DFT results

* benzaldehyde adsorbed on W(110), with half a layer of O in threefold hollows (2×1), coverage 0.88 per nm², intact: vdW-DF2 shortest O_ads–W_surf bond distance 2.11 Å